Simulation summary

crystal	case	method	remark	result
a-HfO2 with OH coverage of 6.7 nm⁻²	surface Hf atom (bonded to 6 O, and to I of the adsorbate; 3.1 Å below the adsorbate-free surface's top heavy atom) beside intact adsorbed TiI4, areal coverage of 0.84 per square nanometer	r2SCAN ΔSCF on r2SCAN+rVV10 geometries	its lab check passed, but had no case like this; one small patch, and a learned potential made the glass; less sure for a transition metal in a compound	Hf 4f7/2 relative binding energy (substrate line set to zero) 0.35 eV; Hf 4f7/2 BE shift from the substrate line (initial-state part only) 0.42 eV; core-hole screening contribution to the Hf 4f7/2 BE shift relative to the substrate signal -0.07 eV
hydroxylated monoclinic ZrO2(001), with 7.5 bridging OH per nm²	Hf atom (in C7H12HfNO; bonded to O, N and 5 C, and to 3 O of the surface) of the adsorbed product of the step O-Hf(C5H5)(NMe2)2* + H2O → O-Hf(C5H5)(NMe2)(OH)* + HNMe2 (earlier: HfCp(NMe2)3 binds at O-H and loses NMe2 as HNMe2), coverage 0.93 per nm²	HSE06 ΔSCF on r2SCAN+rVV10 geometries	not checked against measurements; the product may have lower forms; less sure for a transition metal in a compound	shift in Hf 4f7/2 binding energy from that of Hf bound to 3 N and 5 C in tris(dimethylamido)cyclopentadienylhafnium vapour 1.05 eV